{"formula": "C12H18Cd3N12O2S4", "sg": "P-1", "xc": "r2SCAN+rVV10", "formation energy per atom [eV atom⁻¹]": -0.2}